Simulation summary

TiYO3F (#12); r2SCAN meta-GGA; computed least direct gap: 4.07 eV
Rb6Te2O3F2 (#160); HSE06 hybrid DFT; computed least direct gap: 3.20 eV